Computed values

- Ba4ZnAg3Pb4 intermetallic (space group Imm2, no. 44): SevenNet-l3i5 (machine-learned potential) bulk elastic modulus 32 GPa